Simulation summary

optB88-vdW//rev-vdW-DF2 run on the reaction CH3CH(CH3)OH* → CH3C(CH3)OH* + H* on Mo(110) precovered with 2.9 (CH3)3CN per nm², 1.75 nm² cell (remark: the same calculation in rev-vdW-DF2 missed its lab check on clean surfaces' barriers; the clean surface's cell may differ in width) finished: coverage-induced shift of the transition-state energy from its clean-surface value, both relative to the gas phase = 0.93 eV
PBEsol run on clean (001) surface of Si₀.₂₅Ge₀.₇₅, 2×1-reconstructed, band of the Si-Si stretch of SiH2 bonded to C and Si (mixed with the motion of the slab's own bonds; one mode per cell) at the reacting site after the step SiH3CH3(g) → SiH2CH3* + H* (at the two atoms of one dimer (bare Si and bare Si)), 2.5 nm² cell (remark: not checked against measurements; the product may have lower forms) finished: absolute IR intensity A per cell (E-field perpendicular to the surface) = 0.6 km/mol
HSE06-D3(BJ) run on bare AlN(10-10), band of the antisymmetric C-H stretch of CH3 bonded to N (mixed with the C-H stretch of CH3 bonded to N; the 2nd highest in wavenumber of 3 such; 7 modes per cell) at the reacting site after the step Hf(NMe2)4 → Hf(NMe2)3* + NMe2*, 0.9 nm² cell (remark: the product may have lower forms) finished: avg. bond length (stretching bonds) = 1.097 Å
PBEsol ΔSCF on r²SCAN+rVV10 geometries run on bare RuAl(110), C atom (bonded to H and 2 C, and to Al and Ru of the surface; one of 2 alike) of intact adsorbed (benzene)(1,3-cyclohexadiene)ruthenium, coverage 1.00 per nm² (remark: its lab check passed, but had no case like this; partly dissociated, with a bond stretched by over 18%; at best metastable, as a reacted form is lower) finished: C 1s core-level binding energy relative to EF (calibrated against one experimental peak) = 284.66 eV